Computed values

Task: estimate the HSE06 hybrid DFT result for a substitutional phosphorus impurity at the aluminum site (P_Al) in corundum (aluminium oxide) (charge -1, spin 1/2, about C3 symmetry, nucleus: Al with 6 O at 1.84 to 1.98 Å, 3.19 Å from the atom with the most spin, mean of 3 alike) (remark: the isotropic part lacks core polarization).
Answer: principal ²⁷Al hyperfine value (smallest in size) 0.51 MHz, principal ²⁷Al hyperfine value (middle in size) 0.66 MHz and principal ²⁷Al hyperfine value (largest in size) 2.57 MHz

Task: estimate the HSE06 hybrid DFT result for a substitutional phosphorus impurity at the aluminum site (P_Al) in wurtzite aluminium nitride (space group P63mc) (charge +1, spin 1/2, about Cs symmetry, nucleus: Al with 4 N at 1.87 to 1.93 Å, 3.18 Å from the atom with the most spin) (remark: this charge is never the stable one; the isotropic part lacks core polarization).
Answer: principal ²⁷Al hyperfine value (smallest in size) 68.2 MHz, principal ²⁷Al hyperfine value (middle in size) 68.5 MHz and principal ²⁷Al hyperfine value (largest in size) 80.6 MHz